DFT results

## BaSr2Ga2Si2 (space group Immm), (100) surface, 10.4 Å film
PET-OMat-S (machine-learned potential) results
E_surf: 0.68 J/m^2